With GGA-PBEsol, we obtain for substitutional vanadium on the Ta site in hexagonal tantalum diboride (1 in 8) a substitutional energy of -0.19 eV. Calculations on substitutional Ir on the Ti site in geikielite (magnesium metatitanate) [R-3] (1 in 8) with HSE (remark: doubtful: it includes the strain energy of another functional's geometry) yield a substitutional energy of 8.49 eV. Calculations on substitutional Cu on the Co site (site 1 of 2) in Al2Co2RhIrTi2 [P-4m2] (1 in 8) with GGA-PBEsol yield a substitutional energy of 0.55 eV. Calculations on substitutional Ni on the Au site in Zn2Au4Ce [I4/mmm] (1 in 16) with GGA-PBEsol yield a substitutional energy of 0.31 eV. With DFT-LDA, we obtain for substitutional Sn on the Ga site in GaPtHf [P-62c] (1 in 12) (remark: doubtful: it includes the strain energy of another functional's geometry) a substitutional energy of 0.56 eV. Calculations on P substituting for As in Cs2Al2As2O9 [P-1] (1 in 8) with r²SCAN (remark: doubtful: the cell isn't fully relaxed) yield a substitutional energy of -4.03 eV. Calculations on substitutional Ge on the In site (site 2 of 3) in Al2GaIn3As6 [Cm] (1 in 9) with PET-OMAD-S (machine-learned potential) yield a substitutional energy of 0.56 eV. Calculations on substitutional As on the W site in 2H-tungsten telluride (1 in 8) with rVV10 yield a substitutional energy of 1.98 eV. With SevenNet-0 (machine-learned potential), we obtain for substitutional Mo on the Rh site in A15 RhNb3 (1 in 8) a substitutional energy of 0.57 eV. Calculations on substitutional Ta on the Sr site in La4Sr [I4/mmm] (1 in 5) with HSE yield a substitutional energy of 2.94 eV. With PET-OMat-S (machine-learned potential), we obtain for substitutional Hf on the Lu site in PbCuLuSe3 [Cmcm] (1 in 6) a substitutional energy of 1.47 eV. With DFT-LDA, we obtain for Li substituting for Ag (4-fold site) in Sr2Ag3ZnAl4 [C222] (1 in 9) (remark: doubtful: it includes the strain energy of another functional's geometry) a substitutional energy of 0.46 eV. With DFT-LDA, we obtain for S substituting for O (next to 1 Al) in Ca3Al2O6 [I4/mmm] (1 in 30) (remark: doubtful: it includes the strain energy of another functional's geometry) a substitutional energy of 3.70 eV. Calculations on Sc substituting for Pb in NaAuPbTe2 [P-1] (1 in 6) with GGA-PBEsol yield a substitutional energy of -1.39 eV. Calculations on substitutional Ba on the Cs site in HfLi2Cs2Se4 [C222] (1 in 8) with HSE (remark: doubtful: it includes the strain energy of another functional's geometry) yield a substitutional energy of 0.55 eV. Calculations on substitutional In on the Al site in AlMoTi2C2 [P63mc] (1 in 8) with PET-OMat-S (machine-learned potential) yield a substitutional energy of 0.59 eV.